MnPS (space group No. 14)
functional: r²SCAN
net magnetic moment μ: 0.00 Bohr magnetons per atom

KCoO2 (space group P4/nmm)
functional: GW (G₀W₀@r2SCAN)
theoretical electronic band gap: 2.79 eV

NpU2N6 (space group No. 12)
functional: r²SCAN
magnetisation μ0M: 0.11 T

AgCoLa2N (space group No. 123)
functional: r²SCAN
dNN(Co–N): 1.84 angstrom
dNN(La–N): 2.65 angstrom
dNN(La–Ag): 3.23 angstrom